Simulation summary

According to PBE, BeMg3O4 [Cm, No. 8] has a heat of formation of -2.6 eV/atom.
At the PBEsol level, GdYN2 [P4/mmm, No. 123] shows a heat of formation of -1.8 eV/atom.